Relaxed structures from a DFT study of these cases:
- H2 adsorbed on AlN(0001), with NH2 on three in four of the top Al atoms and NH3 on the rest, carrying the product of RuCpEt(CO)2 → Ru(C5H5)Et(CO)* + CO
- the reaction Ru(C5H5)Et(CO)* + H2 → RuH(C5H5)(CO)* + C2H6 on AlN(0001), with NH2 on three in four of the top Al atoms and NH3 on the rest, carrying the product of RuCpEt(CO)2 → Ru(C5H5)Et(CO)* + CO
- the reaction Ru(C5H5)Et(CO)* + H2 → Ru(C5H5)Et(CO)(H2) (which leaves the surface, with the co-reactant's H-H bond parted) on AlN(0001), with NH2 on three in four of the top Al atoms and NH3 on the rest, carrying the product of RuCpEt(CO)2 → Ru(C5H5)Et(CO)* + CO
- the reaction Ru(C5H5)Et(CO)* + H2 → RuHEt(CO)* + CpH on AlN(0001), with NH2 on three in four of the top Al atoms and NH3 on the rest, carrying the product of RuCpEt(CO)2 → Ru(C5H5)Et(CO)* + CO

They can include metastable forms and reference structures, such as a clean host or a free molecule. Learned potentials proposed many of the starting structures, and made any amorphous part.

A slab (Al48C8H48N60ORu), relaxed in r2SCAN+rVV10 with the first 57 atoms held:
166
Lattice="10.7517 0 0 -5.3759 9.3113 0 0 0 32.5" pbc="T T F"
H 1.787 0.009 6
H -0.886 1.552 6
H 1.786 3.095 6
H 7.163 3.113 6
H 4.49 4.656 6
H 1.787 6.216 6
H 7.163 6.199 6
H -0.885 7.759 6
H 1.787 9.303 6
N 7.169 0.002 7.022
N 4.48 1.552 7.023
N 9.854 1.552 7.022
N 1.793 3.106 7.022
N 7.169 3.103 7.022
N -0.896 4.656 7.023
N 4.478 4.656 7.022
N -3.583 6.209 7.023
N 1.793 6.206 7.022
N -0.897 7.76 7.023
N 4.48 7.759 7.023
N -3.583 9.31 7.023
Al 3.621 0.063 7.587
Al 0.896 1.552 7.617
Al 6.199 1.552 7.587
Al 3.62 3.04 7.587
Al -1.755 3.167 7.587
Al 0.823 4.656 7.587
Al 6.272 4.656 7.617
Al -1.755 6.144 7.587
Al 3.62 6.271 7.587
Al 0.896 7.76 7.617
Al 6.199 7.759 7.587
Al 3.621 9.248 7.587
N 3.584 0 9.482
N 8.96 0 9.482
N 0.896 1.552 9.482
N 6.272 1.552 9.482
N -1.792 3.104 9.482
N 3.584 3.104 9.482
N 0.896 4.656 9.482
N 6.272 4.656 9.482
N -1.792 6.208 9.482
N 3.584 6.208 9.482
N -4.48 7.759 9.482
N 0.896 7.759 9.482
Al 1.792 0 10.07
Al 7.168 0 10.07
Al -0.896 1.552 10.07
Al 4.48 1.552 10.07
Al 1.792 3.104 10.07
Al 7.168 3.104 10.07
Al -0.896 4.656 10.07
Al 4.48 4.656 10.07
Al -3.584 6.208 10.07
Al 1.792 6.208 10.07
Al -0.896 7.759 10.07
Al 4.48 7.759 10.07
N 1.787 3.101 11.945
N 4.485 4.653 11.945
N 1.788 6.216 11.948
N -0.892 7.76 11.948
N 1.795 0.006 11.952
N 4.478 1.549 11.96
N -0.893 1.552 11.95
N 7.168 3.106 11.951
N -0.898 4.656 11.96
N 7.17 6.202 11.952
N 4.48 7.76 11.95
N 1.787 9.308 11.955
Al 8.957 0.003 12.56
Al 0.894 1.554 12.58
Al 6.275 1.557 12.567
Al 3.577 3.108 12.557
Al 8.959 3.098 12.571
Al 0.902 4.658 12.557
Al 6.272 4.652 12.579
Al -1.789 6.217 12.568
Al 3.582 6.202 12.552
Al -4.474 7.76 12.551
Al 0.888 7.76 12.587
Al -1.789 9.301 12.575
N 3.571 3.11 14.434
N 0.905 4.662 14.433
N 3.584 6.2 14.426
N -4.475 7.761 14.423
N 3.58 9.306 14.441
N 0.893 1.555 14.457
N 6.27 1.565 14.451
N -1.787 3.099 14.458
N 6.271 4.65 14.457
N -1.784 6.221 14.456
N 0.881 7.76 14.471
N -1.783 9.295 14.468
Al 4.472 1.56 14.983
Al -0.888 4.663 14.981
Al 4.485 7.751 14.968
Al 1.787 0.002 15.061
Al 7.161 0.004 15.059
Al 9.858 1.537 15.089
Al 1.781 3.108 15.071
Al 7.175 3.112 15.093
Al 4.479 4.652 15.064
Al 1.797 6.216 15.058
Al 7.164 6.211 15.055
Al -0.895 7.746 15.142
N 1.82 0.05 16.917
N 7.033 0.059 16.884
N 9.868 1.375 16.931
N 4.36 1.67 16.916
N 1.626 3.115 16.919
N 7.255 3.197 16.942
N 4.508 4.553 16.924
N -0.849 4.655 16.907
N 7.093 6.204 16.898
N 1.861 6.331 16.899
N 4.515 7.664 16.903
N -0.92 7.862 17.098
H 0.934 0.45 17.231
H 3.475 1.233 17.221
H 4.376 2.684 17.168
H -0.006 4.109 17.188
H 7.194 5.233 17.194
H 5.358 7.122 17.174
H 3.647 7.191 17.21
H -0.076 8.44 17.221
H 7.084 0.959 17.338
H 1.632 2.188 17.327
H -1.699 4.206 17.259
H 5.311 5.034 17.315
H -0.805 5.58 17.348
H 1.13 6.887 17.325
H -3.54 8.445 17.347
H -1.677 8.528 17.264
H 4.573 8.611 17.286
H 9.017 1.045 17.365
H 5.132 1.188 17.37
H 7.929 2.63 17.436
H 3.719 4.981 17.394
H 1.837 5.474 17.435
H -2.898 6.667 17.387
H -0.446 2.058 17.534
H 6.424 3.295 17.51
H 2.298 3.629 17.473
H 2.022 8.668 17.509
H 5.696 0.179 18.923
H -4.116 7.798 19.135
Ru -1.023 7.226 19.447
H 2.266 7.909 19.433
C 0.312 6.013 19.477
H 7.326 5.248 19.569
O 1.098 5.164 19.656
H -0.916 3.249 19.774
C -3.37 7.465 19.839
C 0.323 8.844 19.803
H -1.523 2.826 19.855
C -2.998 6.113 20.051
C 1.757 8.514 20.191
H 7.737 0.107 20.353
H 5.245 0.121 20.607
C -2.631 8.306 20.697
H 2.661 0.068 20.758
C -1.981 6.12 21.049
H 1.793 7.932 21.115
H -1.497 5.251 21.468
C -1.742 7.476 21.457
H -1.08 7.795 22.246

A slab (Al48C8H46N60ORu), relaxed in r2SCAN+rVV10 with the first 57 atoms held:
164
Lattice="10.7517 0 0 -5.3759 9.3113 0 0 0 32.5" pbc="T T F"
H 1.787 0.009 6
H -0.886 1.552 6
H 1.786 3.095 6
H 7.163 3.113 6
H 4.49 4.656 6
H 1.787 6.216 6
H 7.163 6.199 6
H -0.885 7.759 6
H 1.787 9.303 6
N 7.169 0.002 7.022
N 4.48 1.552 7.023
N 9.854 1.552 7.022
N 1.793 3.106 7.022
N 7.169 3.103 7.022
N -0.896 4.656 7.023
N 4.478 4.656 7.022
N -3.583 6.209 7.023
N 1.793 6.206 7.022
N -0.897 7.76 7.023
N 4.48 7.759 7.023
N -3.583 9.31 7.023
Al 3.621 0.063 7.587
Al 0.896 1.552 7.617
Al 6.199 1.552 7.587
Al 3.62 3.04 7.587
Al -1.755 3.167 7.587
Al 0.823 4.656 7.587
Al 6.272 4.656 7.617
Al -1.755 6.144 7.587
Al 3.62 6.271 7.587
Al 0.896 7.76 7.617
Al 6.199 7.759 7.587
Al 3.621 9.248 7.587
N 3.584 0 9.482
N 8.96 0 9.482
N 0.896 1.552 9.482
N 6.272 1.552 9.482
N -1.792 3.104 9.482
N 3.584 3.104 9.482
N 0.896 4.656 9.482
N 6.272 4.656 9.482
N -1.792 6.208 9.482
N 3.584 6.208 9.482
N -4.48 7.759 9.482
N 0.896 7.759 9.482
Al 1.792 0 10.07
Al 7.168 0 10.07
Al -0.896 1.552 10.07
Al 4.48 1.552 10.07
Al 1.792 3.104 10.07
Al 7.168 3.104 10.07
Al -0.896 4.656 10.07
Al 4.48 4.656 10.07
Al -3.584 6.208 10.07
Al 1.792 6.208 10.07
Al -0.896 7.759 10.07
Al 4.48 7.759 10.07
N 1.791 0.007 11.946
N 7.162 6.203 11.946
N -0.89 7.758 11.946
N 7.163 -0.001 11.952
N -0.892 1.549 11.951
N 4.48 1.554 11.958
N 1.787 3.102 11.951
N 7.169 3.109 11.951
N -0.894 4.654 11.958
N 4.483 4.652 11.951
N 1.794 6.213 11.95
N 4.478 7.759 11.958
Al 8.954 0.003 12.567
Al 0.896 1.554 12.584
Al 6.277 1.557 12.567
Al 3.575 3.107 12.568
Al 8.96 3.096 12.565
Al 0.905 4.661 12.565
Al 6.27 4.654 12.582
Al -1.798 6.212 12.551
Al 3.585 6.198 12.568
Al -4.474 7.763 12.552
Al 0.898 7.759 12.581
Al -1.793 9.305 12.553
N -1.783 3.094 14.449
N 0.904 4.675 14.449
N -1.804 6.211 14.425
N -4.47 7.768 14.427
N -1.79 9.3 14.43
N 0.896 1.554 14.464
N 6.274 1.567 14.451
N 3.564 3.1 14.453
N 6.269 4.654 14.461
N 3.597 6.193 14.453
N 0.897 7.759 14.459
N 3.572 9.308 14.451
Al 4.473 1.547 14.971
Al -0.897 4.662 14.958
Al 4.489 7.758 14.968
Al 1.8 0.004 15.066
Al 7.153 0.007 15.084
Al 9.858 1.537 15.092
Al 1.769 3.113 15.09
Al 7.179 3.115 15.089
Al 4.484 4.632 15.09
Al 1.809 6.225 15.087
Al 7.158 6.212 15.058
Al -0.897 7.75 15.059
N 1.871 0.08 16.933
N 6.996 0.053 16.924
N 9.885 1.382 16.936
N 4.424 1.471 16.904
N 1.581 3.154 16.93
N 7.31 3.225 16.935
N 4.538 4.443 16.932
N -0.926 4.746 16.888
N 7.045 6.235 16.92
N 1.941 6.365 16.928
N -0.879 7.639 16.924
N 4.574 7.739 16.898
H -0.861 5.756 17.141
H 1.023 0.556 17.242
H 5.217 0.889 17.206
H 3.525 1.028 17.184
H -1.824 4.349 17.198
H 7.083 5.271 17.248
H 5.407 7.178 17.176
H 4.677 8.707 17.225
H 4.517 2.423 17.27
H -0.141 4.198 17.254
H 3.7 7.336 17.252
H -0.043 8.117 17.259
H 7.184 0.903 17.433
H 9.06 1.08 17.431
H 7.961 2.62 17.412
H 1.797 3.997 17.442
H 3.687 4.205 17.422
H 2.566 5.735 17.411
H -2.911 6.679 17.364
H -1.638 8.153 17.359
H -3.566 8.485 17.384
H 1.957 8.565 17.446
H -0.36 2.074 17.473
H 1.862 2.364 17.495
H 6.452 3.312 17.466
H 5.066 5.09 17.503
H 1.127 6.501 17.514
H -1.622 6.105 19.036
H 2.928 7.851 19.332
H 0.667 8.993 19.489
H 8.477 0.201 19.91
O 2.027 4.844 19.861
C -1.601 6.342 20.086
H -1.992 8.551 20.08
C 2.677 8.528 20.152
C 1.402 5.689 20.355
C 1.173 8.589 20.371
C -1.841 7.644 20.647
H 3.206 8.164 21.036
H -1.312 4.346 21.078
Ru 0.201 6.88 21.086
C -1.478 5.407 21.177
H 0.937 9.284 21.199
C -1.747 7.53 22.041
C -1.5 6.14 22.373
H -1.818 8.341 22.751
H -1.391 5.74 23.369

A slab (Al48C3H42N60ORu), relaxed in r2SCAN+rVV10 with the first 57 atoms held:
155
Lattice="10.7517 0 0 -5.3759 9.3113 0 0 0 32.5" pbc="T T F"
H 1.787 0.009 6
H -0.886 1.552 6
H 1.786 3.095 6
H 7.163 3.113 6
H 4.49 4.656 6
H 1.787 6.216 6
H 7.163 6.199 6
H -0.885 7.759 6
H 1.787 9.303 6
N 7.169 0.002 7.022
N 4.48 1.552 7.023
N 9.854 1.552 7.022
N 1.793 3.106 7.022
N 7.169 3.103 7.022
N -0.896 4.656 7.023
N 4.478 4.656 7.022
N -3.583 6.209 7.023
N 1.793 6.206 7.022
N -0.897 7.76 7.023
N 4.48 7.759 7.023
N -3.583 9.31 7.023
Al 3.621 0.063 7.587
Al 0.896 1.552 7.617
Al 6.199 1.552 7.587
Al 3.62 3.04 7.587
Al -1.755 3.167 7.587
Al 0.823 4.656 7.587
Al 6.272 4.656 7.617
Al -1.755 6.144 7.587
Al 3.62 6.271 7.587
Al 0.896 7.76 7.617
Al 6.199 7.759 7.587
Al 3.621 9.248 7.587
N 3.584 0 9.482
N 8.96 0 9.482
N 0.896 1.552 9.482
N 6.272 1.552 9.482
N -1.792 3.104 9.482
N 3.584 3.104 9.482
N 0.896 4.656 9.482
N 6.272 4.656 9.482
N -1.792 6.208 9.482
N 3.584 6.208 9.482
N -4.48 7.759 9.482
N 0.896 7.759 9.482
Al 1.792 0 10.07
Al 7.168 0 10.07
Al -0.896 1.552 10.07
Al 4.48 1.552 10.07
Al 1.792 3.104 10.07
Al 7.168 3.104 10.07
Al -0.896 4.656 10.07
Al 4.48 4.656 10.07
Al -3.584 6.208 10.07
Al 1.792 6.208 10.07
Al -0.896 7.759 10.07
Al 4.48 7.759 10.07
N 1.79 0.005 11.945
N 4.484 4.654 11.949
N 7.164 6.203 11.947
N -0.889 7.757 11.948
N 4.484 1.553 11.956
N 9.855 1.551 11.951
N 1.787 3.103 11.95
N 7.171 3.11 11.952
N -0.896 4.656 11.957
N 1.792 6.213 11.952
N 4.477 7.759 11.957
N 1.789 9.306 11.952
Al -1.792 9.305 12.549
Al 8.954 0.002 12.57
Al 0.89 1.552 12.57
Al 6.285 1.555 12.563
Al -1.791 3.101 12.573
Al 3.581 3.108 12.555
Al 0.899 4.663 12.563
Al 6.271 4.655 12.586
Al -1.797 6.211 12.561
Al 3.583 6.2 12.57
Al -4.477 7.759 12.553
Al 0.897 7.758 12.591
N 0.891 1.553 14.446
N 6.287 1.561 14.443
N 3.575 3.097 14.438
N 0.902 4.667 14.447
N -1.801 6.212 14.439
N -4.474 7.765 14.427
N -1.792 9.306 14.425
N -1.778 3.102 14.461
N 6.268 4.654 14.463
N 3.591 6.192 14.453
N 0.894 7.757 14.475
N 3.576 9.31 14.456
Al 1.799 0.004 15.041
Al 4.488 1.546 14.951
Al 1.791 3.098 15.03
Al -0.892 4.667 14.994
Al 4.485 7.755 14.984
Al 7.16 0.004 15.096
Al -0.889 1.543 15.088
Al 7.178 3.115 15.099
Al 4.483 4.633 15.092
Al 1.805 6.216 15.098
Al 7.157 6.212 15.071
Al -0.904 7.76 15.074
N 7.042 0.03 16.941
N 1.733 0.08 16.903
N 9.811 1.369 16.926
N 4.537 1.481 16.873
N 1.664 3.066 16.907
N 7.319 3.201 16.935
N 4.495 4.423 16.918
N -0.987 4.832 16.934
N 7.001 6.211 16.921
N 1.901 6.304 16.939
N -0.893 7.671 16.929
N 4.534 7.662 16.915
H 0.778 0.398 17.081
H 0.696 2.805 17.069
H -0.984 5.867 17.135
H 5.366 0.942 17.168
H 8.962 0.915 17.24
H 3.704 0.951 17.227
H 4.586 2.443 17.237
H -1.89 4.421 17.217
H 7.025 5.247 17.246
H 5.377 7.102 17.177
H 3.668 7.224 17.246
H 1.726 4.013 17.274
H -0.07 8.144 17.295
H 4.604 8.598 17.314
H 8.025 2.638 17.39
H -3.597 8.5 17.378
H 7.196 0.851 17.506
H 6.5 3.281 17.522
H 3.7 4.124 17.465
H -0.257 4.409 17.494
H 5.052 5.021 17.512
H 2.529 5.709 17.463
H 1.089 6.492 17.511
H -3.047 6.677 17.479
H -1.658 8.071 17.46
H 1.919 8.51 17.461
H -0.448 1.701 17.748
Ru 2.382 1.671 18.511
H 0.988 1.605 19.235
H 2.412 4.21 19.261
H 3.986 3.491 19.595
C 2.9 3.317 19.7
C 2.941 0.511 19.769
O -2.077 9.039 20.557
C 2.562 3.289 21.187
H 1.494 3.134 21.347
H 3.082 2.472 21.691
H 2.842 4.22 21.696

A slab (Al48C8H46N60ORu), relaxed in r2SCAN+rVV10 with the first 57 atoms held:
164
Lattice="10.7517 0 0 -5.3759 9.3113 0 0 0 32.5" pbc="T T F"
H 1.787 0.009 6
H -0.886 1.552 6
H 1.786 3.095 6
H 7.163 3.113 6
H 4.49 4.656 6
H 1.787 6.216 6
H 7.163 6.199 6
H -0.885 7.759 6
H 1.787 9.303 6
N 7.169 0.002 7.022
N 4.48 1.552 7.023
N 9.854 1.552 7.022
N 1.793 3.106 7.022
N 7.169 3.103 7.022
N -0.896 4.656 7.023
N 4.478 4.656 7.022
N -3.583 6.209 7.023
N 1.793 6.206 7.022
N -0.897 7.76 7.023
N 4.48 7.759 7.023
N -3.583 9.31 7.023
Al 3.621 0.063 7.587
Al 0.896 1.552 7.617
Al 6.199 1.552 7.587
Al 3.62 3.04 7.587
Al -1.755 3.167 7.587
Al 0.823 4.656 7.587
Al 6.272 4.656 7.617
Al -1.755 6.144 7.587
Al 3.62 6.271 7.587
Al 0.896 7.76 7.617
Al 6.199 7.759 7.587
Al 3.621 9.248 7.587
N 3.584 0 9.482
N 8.96 0 9.482
N 0.896 1.552 9.482
N 6.272 1.552 9.482
N -1.792 3.104 9.482
N 3.584 3.104 9.482
N 0.896 4.656 9.482
N 6.272 4.656 9.482
N -1.792 6.208 9.482
N 3.584 6.208 9.482
N -4.48 7.759 9.482
N 0.896 7.759 9.482
Al 1.792 0 10.07
Al 7.168 0 10.07
Al -0.896 1.552 10.07
Al 4.48 1.552 10.07
Al 1.792 3.104 10.07
Al 7.168 3.104 10.07
Al -0.896 4.656 10.07
Al 4.48 4.656 10.07
Al -3.584 6.208 10.07
Al 1.792 6.208 10.07
Al -0.896 7.759 10.07
Al 4.48 7.759 10.07
N -0.892 1.55 11.949
N 1.786 3.103 11.948
N 7.169 3.108 11.948
N 4.484 4.651 11.947
N -0.892 7.758 11.947
N 1.796 0.008 11.95
N 4.477 1.55 11.961
N -0.896 4.657 11.961
N 1.791 6.215 11.951
N 7.167 6.203 11.95
N 4.48 7.759 11.952
N 1.785 9.307 11.954
Al -4.474 7.764 12.549
Al 8.956 0.003 12.56
Al 0.896 1.555 12.581
Al 6.276 1.557 12.562
Al 3.574 3.108 12.563
Al 8.96 3.096 12.567
Al 0.903 4.66 12.564
Al 6.271 4.652 12.578
Al -1.792 6.216 12.564
Al 3.586 6.2 12.557
Al 0.889 7.758 12.588
Al -1.788 9.299 12.571
N 6.272 1.568 14.442
N 3.563 3.103 14.444
N 0.904 4.673 14.445
N 3.598 6.195 14.434
N -4.472 7.771 14.419
N 3.575 9.307 14.439
N 0.896 1.557 14.459
N -1.785 3.095 14.45
N 6.269 4.652 14.454
N -1.793 6.22 14.451
N 0.88 7.757 14.472
N -1.779 9.287 14.462
Al 4.475 1.554 14.969
Al -0.894 4.661 14.969
Al 7.155 6.214 15.048
Al 4.487 7.758 14.964
Al 1.794 0.007 15.059
Al 7.157 0.007 15.062
Al 9.858 1.536 15.091
Al 1.769 3.114 15.088
Al 7.176 3.112 15.086
Al 4.482 4.64 15.076
Al 1.814 6.223 15.068
Al -0.895 7.737 15.131
N 1.865 0.084 16.918
N 7.003 0.074 16.886
N 9.866 1.366 16.932
N 4.405 1.58 16.901
N 1.582 3.148 16.922
N 7.266 3.212 16.935
N 4.514 4.474 16.922
N -0.954 4.657 16.892
N 7.039 6.229 16.892
N 1.914 6.415 16.891
N 4.562 7.73 16.893
N -0.903 7.801 17.097
H 1.015 0.542 17.245
H 3.515 1.151 17.208
H 4.478 2.564 17.204
H -0.187 4.06 17.228
H -1.859 4.248 17.169
H 7.066 5.261 17.205
H 5.399 7.171 17.16
H 3.686 7.315 17.235
H -0.057 8.373 17.228
H 4.655 8.698 17.224
H 5.191 1.044 17.271
H -0.883 5.573 17.346
H -1.657 8.464 17.285
H 7.115 0.949 17.373
H 9.024 1.066 17.402
H 3.632 4.312 17.39
H -2.934 6.653 17.385
H 1.087 6.695 17.403
H -3.543 8.483 17.358
H -0.386 2.036 17.5
H 1.829 2.35 17.491
H 7.892 2.613 17.451
H 6.405 3.346 17.451
H 1.724 3.978 17.478
H 5.049 5.131 17.475
H 2.397 5.752 17.477
H 1.972 8.627 17.457
H 5.683 0.123 18.967
H -4.059 7.759 19.177
C 0.369 5.93 19.444
Ru -0.977 7.131 19.446
H 2.302 7.884 19.376
H 7.351 5.178 19.488
O 1.165 5.084 19.591
C 0.35 8.76 19.824
C -3.316 7.382 19.862
C -2.959 6.014 20.007
C 1.8 8.449 20.167
H 7.761 0.051 20.342
H -0.095 9.309 20.66
C -2.566 8.169 20.758
H -2.634 9.24 20.869
C -1.938 5.962 20.999
H 1.871 7.84 21.071
H -1.464 5.067 21.372
C -1.68 7.294 21.47
H -1.011 7.568 22.271

A slab (Al48C3H42N60ORu), relaxed in r2SCAN+rVV10 with the first 57 atoms held:
155
Lattice="10.7517 0 0 -5.3759 9.3113 0 0 0 32.5" pbc="T T F"
H 1.787 0.009 6
H -0.886 1.552 6
H 1.786 3.095 6
H 7.163 3.113 6
H 4.49 4.656 6
H 1.787 6.216 6
H 7.163 6.199 6
H -0.885 7.759 6
H 1.787 9.303 6
N 7.169 0.002 7.022
N 4.48 1.552 7.023
N 9.854 1.552 7.022
N 1.793 3.106 7.022
N 7.169 3.103 7.022
N -0.896 4.656 7.023
N 4.478 4.656 7.022
N -3.583 6.209 7.023
N 1.793 6.206 7.022
N -0.897 7.76 7.023
N 4.48 7.759 7.023
N -3.583 9.31 7.023
Al 3.621 0.063 7.587
Al 0.896 1.552 7.617
Al 6.199 1.552 7.587
Al 3.62 3.04 7.587
Al -1.755 3.167 7.587
Al 0.823 4.656 7.587
Al 6.272 4.656 7.617
Al -1.755 6.144 7.587
Al 3.62 6.271 7.587
Al 0.896 7.76 7.617
Al 6.199 7.759 7.587
Al 3.621 9.248 7.587
N 3.584 0 9.482
N 8.96 0 9.482
N 0.896 1.552 9.482
N 6.272 1.552 9.482
N -1.792 3.104 9.482
N 3.584 3.104 9.482
N 0.896 4.656 9.482
N 6.272 4.656 9.482
N -1.792 6.208 9.482
N 3.584 6.208 9.482
N -4.48 7.759 9.482
N 0.896 7.759 9.482
Al 1.792 0 10.07
Al 7.168 0 10.07
Al -0.896 1.552 10.07
Al 4.48 1.552 10.07
Al 1.792 3.104 10.07
Al 7.168 3.104 10.07
Al -0.896 4.656 10.07
Al 4.48 4.656 10.07
Al -3.584 6.208 10.07
Al 1.792 6.208 10.07
Al -0.896 7.759 10.07
Al 4.48 7.759 10.07
N 1.789 0.005 11.947
N -0.891 1.55 11.949
N 1.792 6.21 11.95
N 7.165 6.201 11.949
N -0.89 7.76 11.947
N 1.792 9.309 11.949
N 4.479 1.556 11.955
N 1.788 3.102 11.951
N 7.164 3.107 11.952
N -0.896 4.653 11.956
N 4.484 4.658 11.954
N 4.481 7.758 11.957
Al 8.96 0.002 12.565
Al 0.896 1.553 12.583
Al 6.275 1.551 12.562
Al 3.579 3.111 12.566
Al 8.956 3.095 12.563
Al 0.899 4.657 12.566
Al 6.271 4.654 12.589
Al -1.794 6.211 12.554
Al 3.581 6.205 12.568
Al -4.473 7.759 12.56
Al 0.9 7.76 12.574
Al -1.795 9.31 12.554
N 6.27 1.547 14.445
N 3.575 3.114 14.447
N 8.957 3.09 14.443
N -1.791 6.213 14.433
N -4.468 7.756 14.437
N 0.901 7.759 14.45
N -1.792 9.31 14.428
N 3.585 9.306 14.447
N 0.897 1.554 14.462
N 0.893 4.663 14.451
N 6.272 4.652 14.474
N 3.577 6.208 14.458
Al 4.473 1.552 14.984
Al -0.908 4.657 14.976
Al -0.895 7.757 15.046
Al 4.49 7.755 14.985
Al 1.801 0 15.074
Al -0.89 1.541 15.083
Al 1.783 3.104 15.083
Al 7.166 3.093 15.081
Al 4.48 4.655 15.088
Al -3.575 6.207 15.079
Al 1.781 6.217 15.073
Al 1.79 9.31 15.074
N 1.869 0.065 16.928
N 9.854 1.354 16.921
N 4.377 1.621 16.92
N 1.654 3.132 16.934
N 7.226 3.122 16.927
N -1.019 4.53 16.893
N 4.515 4.555 16.944
N 1.682 6.121 16.943
N 7.115 6.202 16.933
N 4.689 7.733 16.922
N -0.837 7.849 16.909
N 1.745 9.243 16.905
H -0.054 8.494 17.049
H -1.822 3.904 17.095
H 5.558 7.179 17.136
H 3.486 1.171 17.21
H 4.399 2.621 17.195
H 1.645 5.136 17.204
H 4.816 8.71 17.216
H 1.015 0.497 17.272
H 9.018 0.917 17.293
H 1.465 2.229 17.347
H -0.154 4.118 17.279
H 7.16 5.246 17.28
H -1.629 8.331 17.316
H 5.153 1.138 17.365
H 7.767 2.435 17.43
H 3.688 4.882 17.426
H 5.279 5.065 17.374
H 1.704 8.39 17.443
H -3.459 8.504 17.44
H 6.398 3.335 17.466
H 2.447 3.462 17.47
H -1.339 5.368 17.47
H 2.412 6.507 17.523
H -2.913 6.669 17.474
H 3.931 7.357 17.474
H 7.12 0.701 17.554
H -0.566 2.036 17.587
Ru -0.117 6.432 18.453
H -1.487 6.619 19.242
H 2.592 7.982 19.237
H 0.182 8.929 19.208
C 0.328 5.237 19.731
C 0.441 7.987 19.719
C 1.917 7.977 20.103
O 0.569 4.442 20.552
H -0.154 7.97 20.633
H 2.163 7.092 20.692
H 2.187 8.856 20.702

A slab (Al48C8H48N60ORu), relaxed in r2SCAN+rVV10 with the first 57 atoms held:
166
Lattice="10.7517 0 0 -5.3759 9.3113 0 0 0 32.5" pbc="T T F"
H 1.787 0.009 6
H -0.886 1.552 6
H 1.786 3.095 6
H 7.163 3.113 6
H 4.49 4.656 6
H 1.787 6.216 6
H 7.163 6.199 6
H -0.885 7.759 6
H 1.787 9.303 6
N 7.169 0.002 7.022
N 4.48 1.552 7.023
N 9.854 1.552 7.022
N 1.793 3.106 7.022
N 7.169 3.103 7.022
N -0.896 4.656 7.023
N 4.478 4.656 7.022
N -3.583 6.209 7.023
N 1.793 6.206 7.022
N -0.897 7.76 7.023
N 4.48 7.759 7.023
N -3.583 9.31 7.023
Al 3.621 0.063 7.587
Al 0.896 1.552 7.617
Al 6.199 1.552 7.587
Al 3.62 3.04 7.587
Al -1.755 3.167 7.587
Al 0.823 4.656 7.587
Al 6.272 4.656 7.617
Al -1.755 6.144 7.587
Al 3.62 6.271 7.587
Al 0.896 7.76 7.617
Al 6.199 7.759 7.587
Al 3.621 9.248 7.587
N 3.584 0 9.482
N 8.96 0 9.482
N 0.896 1.552 9.482
N 6.272 1.552 9.482
N -1.792 3.104 9.482
N 3.584 3.104 9.482
N 0.896 4.656 9.482
N 6.272 4.656 9.482
N -1.792 6.208 9.482
N 3.584 6.208 9.482
N -4.48 7.759 9.482
N 0.896 7.759 9.482
Al 1.792 0 10.07
Al 7.168 0 10.07
Al -0.896 1.552 10.07
Al 4.48 1.552 10.07
Al 1.792 3.104 10.07
Al 7.168 3.104 10.07
Al -0.896 4.656 10.07
Al 4.48 4.656 10.07
Al -3.584 6.208 10.07
Al 1.792 6.208 10.07
Al -0.896 7.759 10.07
Al 4.48 7.759 10.07
N -0.892 1.548 11.949
N 1.787 3.101 11.946
N 7.167 3.109 11.948
N 4.484 4.652 11.949
N 1.793 6.215 11.95
N 7.165 6.204 11.948
N -0.89 7.758 11.946
N 1.795 0.006 11.95
N 4.478 1.55 11.962
N -0.897 4.657 11.959
N 4.479 7.76 11.954
N 1.786 9.307 11.954
Al 8.954 0.002 12.565
Al 0.895 1.554 12.581
Al 6.278 1.557 12.561
Al 3.575 3.108 12.562
Al 8.959 3.095 12.561
Al 0.906 4.66 12.557
Al 6.271 4.655 12.582
Al -1.796 6.218 12.559
Al 3.586 6.201 12.563
Al -4.475 7.763 12.553
Al 0.891 7.757 12.588
Al -1.789 9.298 12.569
N 6.277 1.568 14.44
N -1.786 3.095 14.441
N 3.564 3.103 14.444
N 0.906 4.67 14.434
N -1.798 6.221 14.443
N 3.598 6.196 14.444
N -4.475 7.769 14.425
N 3.572 9.307 14.447
N 0.895 1.554 14.458
N 6.272 4.658 14.461
N 0.884 7.754 14.471
N -1.779 9.285 14.458
Al -0.893 4.662 14.94
Al 4.479 1.552 14.958
Al 4.484 7.758 14.979
Al 1.794 0.004 15.062
Al 7.153 0.007 15.073
Al 9.855 1.539 15.089
Al 1.769 3.11 15.081
Al 7.179 3.115 15.085
Al 4.484 4.639 15.081
Al 1.811 6.218 15.077
Al 7.157 6.219 15.062
Al -0.891 7.733 15.121
N 1.856 0.11 16.914
N 6.984 0.051 16.903
N 9.861 1.395 16.929
N 4.415 1.573 16.879
N 1.575 3.183 16.923
N 7.296 3.223 16.933
N 4.537 4.472 16.927
N -0.923 4.672 16.854
N 7.044 6.245 16.915
N 1.923 6.341 16.899
N 4.58 7.757 16.909
H -1.826 4.265 17.14
N -0.885 7.773 17.073
H 1.023 0.604 17.227
H 3.509 1.164 17.171
H 4.51 2.549 17.195
H -0.149 4.074 17.174
H 7.091 5.276 17.223
H 5.412 7.192 17.183
H -0.049 8.367 17.192
H 4.705 8.726 17.224
H 5.176 1.013 17.268
H -0.832 5.599 17.28
H 3.718 7.378 17.305
H -1.652 8.411 17.278
H 7.135 0.904 17.419
H 9.054 1.058 17.432
H 7.927 2.599 17.415
H 1.773 4.073 17.362
H 3.677 4.283 17.421
H 2.606 5.808 17.416
H -2.949 6.7 17.413
H -3.554 8.548 17.428
H 1.976 8.583 17.431
H -0.373 2.052 17.496
H 1.887 2.436 17.528
H 6.439 3.326 17.462
H 5.09 5.115 17.478
H 1.142 6.525 17.52
H 3.433 0.218 18.897
H -2.712 4.876 19.011
H 5.786 1.129 19.4
Ru -0.66 7.233 19.451
C 1.06 7.789 19.542
H -0.183 4.15 19.582
O 2.177 8.067 19.744
H -4.737 9.163 19.731
C -2.075 5.336 19.751
C -1.369 9.224 19.776
H 5.308 8.99 19.887
C -0.735 4.962 20.03
C 5.008 0.993 20.157
H 4.521 1.967 20.303
C -2.464 6.392 20.603
H -3.435 6.863 20.623
H -2.106 9.136 20.581
H 5.526 0.747 21.088
C -0.271 5.836 21.058
C -1.336 6.726 21.423
H 0.702 5.804 21.525
H -1.313 7.452 22.22
